| compound | space group | system | theory | remark | result |
|---|---|---|---|---|---|
| Cr3FeSi4 | No. 146 | +2.4% biaxial strain in the (0001) plane | PBE | doubtful | strain energy 16.03 meV/atom |
| zinc-blende GaP | F-43m | +1% biaxial strain in the (110) plane | GFN1-xTB (tight binding) | - | strain energy 1.978 meV/atom; ⟨σ_∥⟩ (tension positive) 1.407 GPa |
| Re2WMoO12 | P4mm | +1.6% biaxial strain in the (001) plane | CHGNet 0.3.0 (machine-learned potential) | - | strain energy 10.68 meV/atom; ⟨σ_∥⟩ (tension positive) 7.543 GPa |
| CrGeTe2 | No. 58 | -0.8% biaxial strain in the (001) plane | PET-OMat-S (machine-learned potential) | - | strain energy 0.809 meV/atom; ⟨σ_∥⟩ (tension positive) -0.556 GPa |
| Pb6O | No. 163 | -3% biaxial strain in the (0001) plane | PBEsol | doubtful | strain energy 9.185 meV/atom |
| CdCl2 | - | isolated sheet, +0.8% biaxial strain in its plane | PBEsol | - | strain energy 0.310 meV/atom; average in-plane stress (tensile positive) 0.320 N/m |
| ZrTi3O8 | No. 8 | +3% biaxial strain in the (010) plane | SevenNet-0+D3(BJ) (machine-learned potential) | - | strain energy 15.56 meV/atom; ⟨σ_∥⟩ (tension positive) 6.216 GPa |
| CoPt2NiSi4 | No. 6 | +2.25% shear strain between [001] and [010] | MACE-MPA-0 (machine-learned potential) | - | strain energy 2.043 meV/atom; τ 2.143 GPa |
| Sn2GeSi | No. 115 | -0.5% biaxial strain in the (001) plane | r2SCAN+rVV10 | - | strain energy 0.463 meV/atom; ⟨σ_∥⟩ (tension positive) -0.533 GPa |
| Ba2Ta2O7 | Imma | +1.5% biaxial strain in the (010) plane | PET-MAD-S 1.6 (machine-learned potential) | - | strain energy 4.796 meV/atom; ⟨σ_∥⟩ (tension positive) 3.399 GPa |
| wurtzite CdSe | P63mc | +2% uniaxial strain along [0001] | rev-vdW-DF2 | - | strain energy 1.982 meV/atom; stress along the uniaxial loading direction (positive for tension) 1.118 GPa |
| SrCeO3 | P3m1 | -3% biaxial strain in the (0001) plane | SevenNet-0 (machine-learned potential) | - | strain energy 20.70 meV/atom; ⟨σ_∥⟩ (tension positive) -7.330 GPa |